First-principles data

| crystal | symmetry | case | method | valence band maximum below the vacuum level [eV] |
|---|---|---|---|---|
| Pb5S3Te2 (010) | No. 166 | 4.3 Å slab | SOGGA | 4.6 |